DFT results

| Compound | Space group | Case | Theory | Result |
|---|---|---|---|---|
| GeSi3O8 | Cmmm, no. 65 | sheared by +3.38% between the [010] and [001] axes | rigid-ion Morse (force field) | energy relative to the unstrained cell 3.310 meV/atom; shear stress 3.687 GPa |
| Na11Li3Ni2O9 | P1 | - | PBE+U | formation energy -1.5 eV per atom |